HISS + transition-state theory with a kT/h prefactor run on Ge dangling bond backed by two Si and one Ge near the interface of SiO2 on relaxed Si0.25Ge0.75(001), 0.9 Å into the Si0.25Ge0.75 from interface 1, total charge -1, reaction: Ge-H + H in a bond of the channel → bare Ge + H2 (remark: one path at one site in one model; the bonds that change differ from those named; the same calculation in HSE06 missed its lab check) finished: log10 kf (kf in s⁻¹, ZPE-corrected) at 125 °C = 6.3, log10 kf (kf in s⁻¹, ZPE-corrected) at 400 °C = 9.2, decadic logarithm of the ZPVE-corrected rate constant of the reverse reaction in s⁻¹ at 125 °C = 1.1, decadic logarithm of the ZPVE-corrected rate constant of the reverse reaction in s⁻¹ at 400 °C = 6.2
rev-vdW-DF2 + harmonic transition-state theory run on subsurface F migration toward the (111) surface of Cu, surface coverage of 5.9 F atoms per nm², 3 per supercell, most weakly adsorbed atom going from its most favorable site no deeper than 2.15 Å to its most favorable surface site, the rest left on the surface (remark: not checked against measurements; a host atom moved far off its site; metastable, as a structure with another adatom moved lies lower; a lower route may have been missed; rough, as the saddle is mainly a motion of other atoms; the saddle leads to a state with another adatom moved) finished: rate constant at 200 °C expressed as log₁₀(k/s⁻¹) = 11.9, rate constant at 300 °C expressed as log₁₀(k/s⁻¹) = 12.0, rate constant at 400 °C expressed as log₁₀(k/s⁻¹) = 12.1
PBE0-D3(BJ)/SMD//B3LYP-D4 run on oxidation of Si(OH)3-H at the Si-H bond by aqueous H2O2 in the presence of HF, extra explicit H2O: 3, etchant: 1 M and preassociated, oxidation: multistep (remark: this method missed its lab check) finished: ΔG of the reactant complex vs. separated reactants (25 °C) = 12.8 kJ/mol, ΔG_TS1 referenced to the separate reactants (Si–O bond making and H transfer, T = 25 °C) = 63.6 kJ/mol, G(adduct intermediate) − G(separated reactants) at 25 °C = 59.6 kJ/mol, TS2 free energy relative to the sum of the isolated reactants (H-O forms as Si-H and O-O break with H transfer, T = 25 °C) = 96.2 kJ/mol, free energy of the product complex with respect to the isolated reactants at 25 °C = -461.6 kJ/mol
r²SCAN+rVV10 run on polar orthorhombic (Pca21) Hf0.5Zr0.5O2 with Sc on 12.5% of the cation sites and W on 6.25% of the cation sites, stress-free, one quasi-random Hf13Zr13Sc4W2O64 cell (remark: not checked against measurements) finished: arithmetic mean of the Voigt and Reuss bulk moduli = 194 GPa, arithmetic mean of the Voigt and Reuss shear moduli = 106 GPa
r2SCAN meta-GGA run on zincblende gallium monophosphide, (Si_Ga–v_Ga) defect complex, global-minimum configuration found for each charge state (remark: not checked against measurements) finished: transition level ε(-/2-) measured from the VBM = 0.66 eV, pressure coefficient of ε(-1/-2) − EV = -6 meV/GPa, pressure dependence of the (-1/-2) level depth below EC, d(EC − ET)/dP = -13 meV/GPa
transition-state theory with Eckart tunneling on PW6B95-D3(BJ)//ωB97X-D3(BJ) run on vapor-phase conversion of TaH2Br3 and SiH4 into TaH3Br2 and SiH3Br by exchange of ligands (remark: not checked against measurements) finished: decadic logarithm of the reaction rate constant in cm³ per molecule per second at 100 °C in the high-pressure limit = -24.3, decadic logarithm of the reaction rate constant in cm³ per molecule per second at 200 °C in the high-pressure limit = -22.0, decadic logarithm of the reaction rate constant in cm³ per molecule per second at 300 °C in the high-pressure limit = -20.4, decadic logarithm of the reaction rate constant in cm³ per molecule per second at 400 °C in the high-pressure limit = -19.3
ωB97M-V/C-PCM//B3LYP-D4 run on aqueous cleavage of the Si-O bond of Si(CH=CH2)(CH3)2-OSiH3 (a cluster model of a silylated oxide or low-k film) by H3PO4, with 3 extra water molecules treated explicitly, 1 mol L⁻¹ etchant, direct pathway involving no adduct (remark: this method missed its lab check; the change with temperature is unreliable) finished: log10 of the Eyring rate constant per bond (s⁻¹) at 80 °C and 1 M etchant = -4.4, log10 of the Eyring rate constant per bond (s⁻¹) at 160 °C and 1 M etchant = -3.0
r2SCAN meta-GGA run on amorphous phase of In-Ga-Zn-O with 3:2:1 cation stoichiometry, Ga atom (bonded to 5 O at 1.87 to 2.01 Å), defect-free, melt-quenched sample 8 (remark: such values missed their lab check; a learned potential made the glass) finished: C_Q (e²qQ/h) of ⁷¹Ga = -7.5 MHz, electric-field-gradient (EFG) asymmetry η = 0.36
r²SCAN ΔSCF on HSE06 geometries run on orthorhombic Hf0.5Zr0.5O2(100) film on an amorphous SiO2 substrate, Zr atom (bonded to 6 O at 2.08 to 2.45 Å and 1 F at 2.16 Å; bonded to the added F; 1.8 Å into the orthorhombic Hf0.5Zr0.5O2 from the interface) at an O vacancy with added F (charge -1; 0.7 Å into the orthorhombic Hf0.5Zr0.5O2 from the interface) in a stack (remark: atoms' shifts narrowly missed their lab check; one small model of the interface; the alloy is an ordered stand-in) finished: Zr 3d core-level shift relative to the same atom in the defect-free structure = -1.83 eV
r²SCAN+rVV10 run on a shorted capacitor of polar (Pca21) Hf0.5Zr0.5O2 (111) between Ir(111) electrodes, 10 cation planes thick, ordered alloy, fcc Ir strained to fit the film, abrupt single-domain model, polarization counted from cubic fluorite (remark: not checked against measurements) finished: out-of-plane polarization at the film center normalized to the bulk value = 103 %
HISS run on a regular C-C bond with added H and OH near the interface of SiO2 on the polar faces of 4H-SiC (model 4), 1.1 Å into the 4H-SiC from interface 1, the Si face, (0001), of 4H-SiC against SiO2 (remark: one site in one model; a lower structure may be missing; the passivant doesn't stay bonded at the defect; the defect moves or rebonds away from this site; its depth differs with its charge; not checked against measurements) finished: binding energy (positive if bound) relative to a free H atom and a free OH radical (charge -1 before and after) = 5.20 eV
r2SCAN meta-GGA run on C-type yttrium sesquioxide, (Al_Y–N_O) defect complex, charge +2, C1 symmetry, atom: the defect's Al, with 3 O and 1 N as neighbours finished: Einstein frequency along the stiffest axis (all other atoms fixed) = 525 cm^-1, middle principal Einstein frequency of the atom with the rest of the lattice held fixed = 478 cm^-1, ν̃_E (softest axis, all other atoms fixed) = 416 cm^-1
optB88-vdW//rev-vdW-DF2 run on reaction Mo((CH3)3CN)2(N(CH3)2)2* → Mo((CH3)3CN)2(N(CH3)2)* + N(CH3)2* on Mo(110) precovered with 2.3 (CH3)3CN per nm², cell cross-section 1.75 nm^2 (remark: the same calculation in rev-vdW-DF2 missed its lab check on clean surfaces' barriers) finished: activation barrier relative to the adsorbed reactant = 0.52 eV, transition-state energy relative to the gas-phase reactant = -1.45 eV, coverage-induced shift of the transition-state energy from its clean-surface value, both relative to the gas phase = 2.56 eV
RPBE run on interfacial La in the Cu(111)/Si3N4(0001) coincidence interface (beta polymorph of Si3N4), interfacial solute density of one atom per 0.50 nm², 9:1 surface cells in coincidence at 0°, Si3N4 side strained by -0.3% and -0.3% (remark: not checked against measurements; an idealized interface, with no sites tried inside the Si3N4) finished: E_seg at the most favorable segregation site, relative to a substitutional site in bulk Cu (negative if bound) = -3.24 eV
ωB97M-V/C-PCM//B3LYP-D4 run on reaction of Sn(OH)3-OSn(OH)2CH3 with OH⁻ in water breaking the Sn-O bond (cluster model of a tin-oxo resist), hydrolytic pathway, 1 M etchant, 3 added explicit waters (remark: this method missed its lab check; includes the metal's uptake of water; the metal may hold too few waters; forms with a further bridge, which can be much lower, were left out) finished: ΔG of the reactant complex vs. separated reactants (25 °C) = -116.5 kJ/mol, free energy change from the separate reactants to the Sn-O bond-breaking transition state at 25 °C = -77.4 kJ/mol, free energy of the product complex with respect to the isolated reactants at 25 °C = -94.1 kJ/mol
optB88-vdW on rev-vdW-DF2 geometries run on bare hexagonal La2O3(0001), ordered monolayer of the phosphonic acid C10H6F17O3P (R-PO(OH)2 → RPO3H* + H*, R = 1H,1H,2H,2H-perfluorodecyl, H* on a surface anion), 3.74 molecules per square nanometre, with 2 in the computational cell (remark: this kind of calculation missed its lab check; such changes were mostly too negative; protons moved, so the layer isn't quite the equation's product; includes a rearrangement of the surface) finished: work function change upon coating (vacuum level shift, no band bending) = 1.85 eV
rev-vdW-DF2 run on Co(PF3)/CoSi2(110) with mixed Co/Si termination finished: shortest interfacial Co–Si bond, adsorbate Co to surface Si = 2.43 Å, shortest Co(adsorbate)–Co(surface) bond length = 2.67 Å, cobalt–phosphorus bond length in the adsorbate = 2.06 Å, fluorine–phosphorus bond length in the adsorbate = 1.58 Å
LAK on r²SCAN geometries run on amorphous In-Ga mixed oxide with a molar In-to-Ga ratio of 1:1, O atom (bonded to 2 In and 1 Ga; 3.10 Å from the defect) at an O vacancy holding one H (charge -1; as H on metal; the missing O was bonded to 2 In and 1 Ga; nearest metals Ga at 1.5 Å, In at 1.8 Å, In at 2.3 Å, Ga at 3.0 Å and Ga at 3.3 Å) (remark: such values missed their lab check; a learned potential made the glass; it may ionize in a larger cell; metals trap two of the electrons, and in HSE06 such forms are almost never as stable as charge +1) finished: ¹⁷O quadrupole coupling C_Q (eQV_zz/h) = 5.08 MHz
r2SCAN meta-GGA run on Ti on Zr's site in a stack of amorphous ZrO2 between TiN(001) electrodes with 5.2 more O per nm², 2.3 Å from the electrode's outer plane at interface 1, at a site bonded to 1 N + 6 O, 8.6×10¹³ per cm² (remark: one site in one model; includes a wider rearrangement of the stack; not checked against measurements) finished: formation energy at the electrode's Fermi level against hcp Ti and hcp Zr = 1.25 eV
DFT (PBEsol) run on lithium- and niobium-codoped wurtzite GaN, with 4.17% and 4.17% of cation sites occupied, respectively, σ = 0, Ga44Li2Nb2N48 SQS (one configuration), lowest path found for P reversal of 48 f.u., no constraint on the path (remark: not checked against measurements) finished: polarization switching barrier = 104.6 meV per formula unit
TASK on r²SCAN geometries run on Zn-doped AlSb (F-43m, 5.4×10²⁰ cm⁻³, 3.12% of Al sites substituted), neutral dopants in a periodic supercell, lattice constants fixed at the undoped r2SCAN+rVV10 values, without SOC (remark: not checked against measurements) finished: Fermi level position below the VBM in a rigid-band model of the undoped host with the same number of holes = 0.181 eV, rigid-band DOS at EF of the host at the same p-type carrier concentration = 4.5e+21 per eV per cm³
HSE06 hybrid DFT run on monoclinic hafnium(IV) oxide, Ir_Hf, charge +2, spin 3/2, about C1 symmetry, nucleus: O with 1 Ir at 1.86 Å and 2 Hf at 2.17 to 2.23 Å, 1.86 Å from the atom with the most spin (remark: the ground state is unsure) finished: ¹⁷O HFC principal value Aii (lowest in magnitude) = 8.46 MHz, ¹⁷O principal hyperfine coupling constant (middle by magnitude) = -12.4 MHz, ¹⁷O principal hyperfine coupling constant (largest in magnitude) = -22.6 MHz, core-polarization contribution to the ¹⁷O isotropic hyperfine coupling constant = 13.3 MHz
HSE06 hybrid DFT run on near-interfacial V_O defect with one H atom added, a-Al2O3 on a-SiO2, within non-crystalline SiO2, 1.7 Å from interface no. 1 (remark: one site in one model; the passivant doesn't stay bonded at the defect; not checked against measurements) finished: binding energy relative to interstitial H 4.3 Å into amorphous SiO2, bound positive, Fermi level at the amorphous Al2O3 valence band edge = -0.12 eV
r²SCAN+rVV10 on rescaled r²SCAN geometries run on niobium(III) nitride [P-6m2], O bound to the Nb vacancy, O adjacent to 2 Nb and 4 N (remark: not checked against measurements) finished: binding energy of interstitial oxygen to the vacancy excluding ZPE (positive for attraction) = 0.87 eV, trapping energy of interstitial oxygen at the vacancy (positive if trapping is favourable, including r2SCAN zero-point energy) = 0.89 eV
r2SCAN meta-GGA run on an O vacancy in amorphous In-Zn oxide (In:Zn = 1:1), 25 sampled sites that can trap electrons, Fermi level at the conduction band minimum (remark: a learned potential made the glass; not checked against measurements) finished: proportion of sites with equilibrium charge state +2 = 92 %, proportion of sites with equilibrium charge state 0 = 8 %
PBE0-D3(BJ)/SMD//B3LYP-D4 run on the aqueous cleavage of the Si-N bond of SiF3-NHSi(CH3)3 (a cluster model of SiCN) by acid hydrolysis with H3O⁺, 3 further explicit waters, etchant at 1 mol/L, associative path (remark: this method missed its lab check; in ωB97M-V/SMD it lies below a neighboring minimum, so is no barrier from that side; probably too high, as the hydronium must stay beside the bond) finished: G_rel of the 1st TS (forming Si–O bond, 25 °C, zero at separated reactants) = 49.5 kJ/mol, relative Gibbs energy of TS2 (hydrogen transfer, 25 °C, separated reactants as zero) = 44.5 kJ/mol
r²SCAN molecular dynamics run on initially adsorbate-free Al(111) slab with H added at an areal density of 3.6 nm⁻², recoil ejection of AlH from the surface, 3.645 eV center-of-mass recoil of AlH along the outward normal, with its Al atom 1.61 Å below the highest atom and 6 Al-Al bonds to the substrate, cell area 0.83 nm², T = 0 K, one trajectory finished: Δz of AlH at 114.55 fs = 3.51 Å
r2SCAN meta-GGA run on amorphous In-Zn mixed oxide with a molar In-to-Zn ratio of 1:3, In atom (bonded to 5 O; 2.69 Å from the defect) (the higher in shift of 2 such) at interstitial H (charge +1; as a hydroxyl; nearest metals Zn at 2.4 Å, Zn at 2.5 Å, In at 2.6 Å, In at 2.7 Å and In at 2.7 Å) (remark: not checked against measurements; a learned potential made the glass; without the cell's charged background, about 0.2 eV higher per unit of positive charge; with the core hole its sign may differ) finished: initial-state indium 1s core-electron binding energy minus its mean value in the film without defects = 0.23 eV, change in the atom's initial-state In 1s binding energy on introducing the defect = 0.17 eV
r²SCAN+rVV10 run on β-Si3N4(0001) with 6.0 NH2 and 6.0 NH per nm², band of the scissor of NH2 bonded to Hf and Si (mixed with the scissor of NH2 bonded to Hf; scissor of NH2 bonded to Si; 2 modes per cell) at the reacting site before the step N-H* + N-Hf(NH2)3* → (N)2Hf(NH2)2* + NH3 (earlier: HfCl4 binds at N-H and loses Cl as HCl, then NH3 replaces the grafted group's Cl with NH2, releasing HCl (three times)), 1.5 nm² cell finished: relative contribution of the named vibration to the band = 48 %
PBE0-D3(BJ)//ωB97X-D3(BJ) run on gas-phase dissociation Sc(iPr)Cl2 → Sc(iPr)Cl + Cl (remark: not checked against measurements) finished: bond cleavage energy at 0 K = 5.30 eV
HSE06 on r²SCAN geometries run on melt-quenched amorphous InGaZnO4 (quench rate 270 K/ps), H atom (neighbours Zn at 1.66 Å (which has 3 O), Zn at 1.69 Å (3 O); nearest O at 2.78 and 2.81 Å) at an O vacancy holding one H (charge 0; as H on metal; the missing O was bonded to 1 In and 3 Zn; nearest metals Zn at 1.9 Å, Zn at 2.1 Å, Zn at 2.3 Å, In at 2.5 Å and Ga at 3.7 Å) (remark: a learned potential made the glass; the structure isn't a minimum in HSE06; this form is never the stable one in HSE06) finished: Ns↑ − Ns↓ in the atom's PAW sphere = 0.006 electrons
HSE06 on r²SCAN geometries run on amorphous In-Ga mixed oxide with a molar In-to-Ga ratio of 2:1, In atom (bonded to 6 O; 3.16 Å from the defect) at interstitial H (charge -1; as H on metal; nearest metals In at 1.8 Å, In at 2.3 Å, Ga at 2.5 Å, In at 3.2 Å and Ga at 3.5 Å) (remark: such values missed their lab check, which had only other elements; a learned potential made the glass; usually not the lowest form at this charge) finished: QCC C_Q for In-115 = 227 MHz